First-principles data

With r²SCAN, we obtain for MoO6TaV2 (R3, rhombohedral) (at 5 GPa) (remark: doubtful) a lowest zone-center optical phonon frequency (negative if imaginary) of 146.7 cm^-1.
With PBE0+SOC, we obtain for BaO3 (Aea2, orthorhombic) (at 7.5 GPa) a lowest zone-center optical phonon frequency (negative if imaginary) of -32.53 cm^-1.